Simulation summary

crystal & symmetry & system & method & remark & result \\
\hline
Aurivillius-phase SrBi$_2$Ta$_2$O$_9$ & Cmc2$_1$ & Gd replacing Sr & r2SCAN with HSE06 band edges + a hydrogenic model with r2SCAN's band mass & the host's gap is unsure; this method missed its lab check; 4f levels left out & (+/0) thermodynamic transition level above the valence band edge 3.77 eV; (+/0) thermodynamic transition level below the conduction band edge 0.00 eV \\
amorphous Ga-Zn mixed oxide with a molar Ga-to-Zn ratio of 5:1 & - & Ga atom (with a share of the trapped electrons; neighbours O at 1.86, 1.90 and 1.95 Å; nearest metal Ga at 2.46 Å; 1.48 Å from the defect) at an O vacancy with one H 2.1 Å away (charge -1; as H on metal; the missing O was bonded to 3 Ga; the metals nearest to the vacant site are Ga at 1.5 Å, Ga at 1.7 Å, Ga at 2.5 Å, Ga at 3.5 Å and Zn at 3.5 Å) & HSE06 on r2SCAN geometries & such values missed their lab check; a learned potential made the glass; metals trap two of the electrons; the sign means little, as η is near 1 & C_Q(⁷¹Ga) 19.4 MHz; EFG asymmetry parameter η 0.90 \\
gas-phase formation of RuClF4 and Al(CH3)2F from RuF5 and Al(CH3)2Cl via ligand exchange & - & - & ωB97X-D3(BJ) & - & new Ru–Cl bond length in the first product 2.14 Å; BO_Mayer(Ru–Cl) of the new bond in product 1 1.23; q_Ru (Hirshfeld, product 1) 0.91 e; length of the newly formed Al–F bond in the second product 1.67 Å; Mayer bond order between the newly bonded Al and F atoms in the second product 1.06; Hirshfeld charge on Al in the second product 0.65 e \\
Mg diffusion along the Σ5(210)[001] STGB in fcc Rh & - & - & PBEsol & the same calculation in r2SCAN missed its lab check & migration energy of the Mg–vacancy pair on Rh sites along [001] 1.86 eV; migration energy of the Mg–vacancy pair on Rh sites along [1-20] 2.20 eV; Mg interstitial(cy) migration barrier along [001] 1.32 eV; Mg interstitial(cy) migration barrier along [1-20] 1.72 eV \\
Y atom dissolved interstitially in amorphous Ni$_{50}$Zr$_{50}$ & - & geometry-optimized from the largest cavities, site average & r²SCAN & a learned potential made the glass & atoms-in-molecules (AIM) charge on Y in its relaxed site 1.35 e; volume of the Bader basin of Y at its resting site 15.9 Å^3; local magnetic moment of Y in the relaxed position 0 μB; nearest-neighbour distance from Y at its equilibrium position 2.65 Å \\
initially bare Ir(100), after adsorbing 0.9 N per nm² & - & reaction N(g) → N(surface), 1.18 nm² cell & rev-vdW-DF2//r2SCAN+rVV10 & r2SCAN+rVV10 missed its lab check & ΔE$_r$ averaged over coverage from 0 to this value -5.36 eV \\
layer-doped Pca21 HfO$_2$ (Y cation fraction 12.5%, adjacent cation planes parallel to the ab plane filled in succession, charge compensated by vacancies on 3.12% of the O sublattice) & - & zero stress, Hf$_{28}$Y$_4$O$_{62}$ supercell, homogeneous polarization switching via the tetragonal phase & r²SCAN & a more distorted form of the stress-free polar phase is lower & P$_s$ along c (ΔP/2) 39.9 μC/cm² \\
an extra Ga atom in amorphous La2O3 & - & charge +3, Fermi level at mid-gap, mean over cells' lowest sites & HSE06 on r2SCAN geometries & not checked against measurements; a learned potential made the glass; the glass settled further in some cells; this method may prefer other sites & solution energy relative to a free Ga atom -5.00 eV \\